r²SCAN+rVV10 run on adsorbed Sb monomer on the p(2×2) buckled-dimer phase of clean Si(100) (remark: this method missed its lab check on barriers; the adatom is metastable, as it's lower once it enters or rearranges the surface; a lower route may have been missed; probably depends on the cell's size) finished: hopping diffusion barrier in the second easiest direction = 1.026 eV
r²SCAN + T-matrix and Boltzmann transport run on GaInO4Zn in R3m, Na dopant on an In site, direction-averaged, ordered cell, neutral charge state, n_def = 1×10^20 cm^-3 (remark: this method missed its lab check; the real, disordered material conducts heat much less well) finished: lattice thermal conductivity at 300 K (free paths limited by boundaries to 20 nm) = 4.53 W/(m K), lattice thermal conductivity at 300 K (free paths limited by boundaries to 100 nm) = 7.03 W/(m K), lattice thermal conductivity at 300 K (free paths limited by boundaries to 1000 nm) = 10.9 W/(m K)
PBE0-D3(BJ)//ωB97X-D3(BJ) run on gaseous Sc(allyl)3, name: tris(allyl)scandium (remark: not checked against measurements) finished: vertical ionization energy = 7.26 eV, adiabatic ionization energy = 7.04 eV, adiabatic electron affinity = 0.51 eV, anion vertical detachment energy = 0.65 eV
r²SCAN+rVV10 run on hydroxylated monoclinic HfO2(001), with 7.6 bridging OH per nm², reaction O-H* + O-BCl2* → (O)2BCl* + HCl (later ligand exchange; following O-H* + BCl3 → O-BCl2* + HCl; the grafted B is bonded to two O of the surface), 1.06 nm² cell (remark: not checked against measurements; the initial surface has a lower form) finished: reaction energy (to the separated products) = 1.30 eV, reaction energy (to the separated products, at the best site found) = 0.68 eV
optB88-vdW//rev-vdW-DF2 run on HCOOH adsorbed on Mo(321) with a precoverage of 3.6 N(CH3)2 nm⁻², cell cross-section 1.11 nm^2 (remark: the same calculation in rev-vdW-DF2 missed its lab check on clean surfaces) finished: adsorption energy (negative if bound) = -1.53 eV, change in adsorption energy from the clean surface (positive if weaker) = 0.23 eV
HSE06 on r²SCAN geometries run on excess W atom in non-crystalline Si2N2O, charge state 0, averaged over the lowest-energy site in each cell (remark: not checked against measurements; a learned potential made the glass; the guest binds to a flaw of the glass in some cells) finished: solution energy (against a free W atom) = -4.01 eV
r²SCAN+rVV10//rev-vdW-DF2 run on Rh(EtCp)(chd) adsorbed on Rh(100), chd: 1,3-cyclohexadiene (remark: the same calculation in rev-vdW-DF2 missed its lab check) finished: adsorption energy (negative if bound) = -2.33 eV, formation energy (against Rh(s), CH4(g) and H2(g)) = 13.06 eV
rev-vdW-DF2//r²SCAN+rVV10 run on amorphous SiO2 at a free-OH density of 1.4 nm⁻², reaction Si(tfac)4* + 4 H* (on O) → Si vacancy holding 4 H + Si(tfac)4(g) (tfac = trifluoroacetylacetonate) at a top Si atom (originally bonded to 4 O), 1.45 nm^2 surface supercell (remark: not checked against measurements; a state may be metastable; another Si also takes a fifth neighbour, which the equation doesn't show; crowded by its periodic images; one patch of a glass that a learned potential made; the site is in a strained three-membered ring; the surface is metastable, as it has a lower form) finished: desorption energy of the etch product = 2.25 eV
r2SCAN run on wurtzite GaN, complex formed by a Ga-site vacancy and an Al dopant on a Ga site, spin state with total moment 2 μB for defect charge -1 and 1 μB for defect charge -2 (remark: this method missed its lab check) finished: transition level above valence band (-1/-2) = 1.34 eV, transition level below conduction band (-1/-2) = 1.02 eV
r²SCAN molecular dynamics run on S2W, primary W recoil, 2H, PKA with 6 S neighbours, 150 atoms, T = 0 K, r2SCAN+rVV10 lattice, ≈3° from the reverse of one bond vector, 42° from the closest bond vector, θc = 47°, passing 1.3 Å from the S atom 3.8 Å ahead, one run with E_PKA = 20.6 eV finished: distance of the struck atom from its site (at 10.18 fs) = 0.46 Å, distance of the struck atom from its site (at 12.79 fs) = 0.57 Å, distance of the struck atom from its site (at 18.38 fs) = 0.79 Å, distance of the struck atom from its site (at 27.92 fs) = 1.11 Å, distance of the struck atom from its site (at 44.32 fs) = 1.58 Å, distance of the struck atom from its site (at 61.82 fs) = 2.02 Å
r2SCAN run on indium gallium oxide (amorphous, 1 In per 2 Ga), O atom (bonded to 1 In and 2 Ga; 2.83 Å from the defect) at an O vacancy holding one H (charge +1; as H on metal; the missing O was bonded to 1 In and 3 Ga; nearest metals Ga at 1.9 Å, Ga at 1.9 Å, Ga at 2.4 Å, In at 2.7 Å and Ga at 3.2 Å) (remark: such values missed their lab check; a learned potential made the glass; the sign means little, as η is near 1) finished: quadrupole coupling C_Q of ¹⁷O = -4.98 MHz, field-gradient asymmetry η = 0.99
ωB97M-V//r²SCAN+rVV10 run on hydroxylated cubic bixbyite In2O3(111) with 3.4 bridging OH groups per nm², reaction O-InMe2* + O3 → O-InMe(OOOMe)* (oxidant's insertion; following O-H* + InMe3 → O-InMe2* + CH4; the grafted In is bonded to one O and one OH of the surface), periodic surface cell, 1.78 nm² (remark: not checked against measurements; a barrierless path may exist; one determinant describes ozone poorly; the saddle may be that of another motion) finished: transition-state energy (relative to the separated reactants) = -0.61 eV, reverse barrier (from an intermediate) = 2.67 eV
RPBE//r²SCAN+rVV10 run on adsorbate-free Pt(111), reaction Co(C5H5)(CO)* → Co(C5H5)* + CO* (further dissociation; following CoCp(CO)2 → Co(C5H5)(CO)* + CO*; the grafted Co is bonded to three Pt of the surface), periodic surface cell, 1.07 nm² (remark: not checked against measurements; its electronic state is in doubt; the initial surface has a lower form) finished: reaction energy = -0.55 eV
a mean-field microkinetic model on optB88-vdW//rev-vdW-DF2 (worse than guessing on published processes) run on thermal CoSi ALD with the precursor [Co(acac)3] pulsed before the co-reactant Si2H6 on the mixed Co–Si termination of CoSi(100), doses: 10 Pa for 2 s then 100 Pa for 10 s, with 5 s purges, acac: acetylacetonate (remark: this model missed its lab check; the model has no sink for the precursor's carbon, so any that stays limits growth; no growth of CoSi, with solid SiC favoured; that may be false, as this functional puts deposition too far uphill) finished: net Co growth per cycle (400 °C) = 0.00 atoms/nm², net Si growth per cycle (400 °C) = 0.0095 atoms/nm²
rev-vdW-DF2 run on MeCpH adsorbed on Si-terminated HfSi(210) (axes b < c < a), MeCpH: 1-methylcyclopentadiene finished: zero-point energy change on adsorption = 0.01 eV, net Bader charge on the adsorbate = -1.08 e, work function change on adsorption (one adsorbate per 1.07 nm²) = -0.63 eV, highest harmonic wavenumber of the adsorbate = 3076 cm-1
r2SCAN run on Al3Nb in I4/mmm, D022, uniaxial [001] tension under a fixed hydrostatic pressure of 4 GPa, all other stress components relaxed, stress and strain taken as increments from the hydrostatic state (remark: past the first instability in r2SCAN) finished: distance between the Al-Al neighbours that the load stretches most (at 17.5% tensile strain) = 3.118 Å, distance between the Al-Al neighbours that the load stretches most (at 20% tensile strain) = 3.158 Å, distance between the Al-Al neighbours that the load stretches most (at 22.5% tensile strain) = 3.200 Å, distance between the Al-Al neighbours that the load stretches most (at 25% tensile strain) = 3.242 Å, distance between the Al-Al neighbours that the load stretches most (at 27.5% tensile strain) = 3.284 Å, distance between the Al-Al neighbours that the load stretches most (at 30% tensile strain) = 3.326 Å